Simulation summary

WC run on hcp Y in P6_3/mmc, hexagonal, (0001)-oriented surface, 16.7-Å-thick slab finished: density of states within about 0.2 eV of the Fermi energy = 2.227 states/eV per atom
MACE-MPA-0 (machine-learned potential) run on orthorhombic Sn4Ge2HfSiO16 in Fmmm, orthorhombic finished: Voigt–Reuss–Hill shear modulus = 97.90 GPa, Young's modulus (Voigt–Reuss–Hill average) = 250.6 GPa, max. Γ phonon freq. (computed cell) = 782.1 cm-1, energy relative to the composition-weighted average of Sn2GeSiO8 and Sn2GeHfO8 in their Pmmm forms = -22.89 meV atom⁻¹, Poisson's ratio (Voigt–Reuss–Hill average) = 0.280, isotropic aggregate V_P = 6.939 km s⁻¹